Simulation summary

## zinc-blende GaAs in F-43m, interstitial Ir, charge +2, spin 1/2, about Cs symmetry, nucleus: As with 1 Ir at 2.44 Å and 3 Ga at 2.48 Å, 2.44 Å from the atom with the most spin
DD-PBE0 on HSE06 geometries results
eQV_zz/h at the ⁷⁵As nucleus: 17.9 MHz
net unpaired spin inside the atomic Voronoi polyhedron: 0.127 electrons